Simulation summary

- monoclinic Ga2In8As3PSb6 in Pm, #6: DFT (PBEsol) energy of mixing from GaIn4As2Sb3 and GaIn4P2Sb3 in the R3m structure 0.239 meV/atom
- orthorhombic rhodium sesquioxide (Rh2O3) in Pbcn, #60, (100)-oriented surface, 3.6 Å film: hybrid DFT (HSE06) mean distance to the nearest neighbour 1.952 Å, distance between the film's outermost nuclei 2.094 Å, shortest distance between two atoms 1.938 Å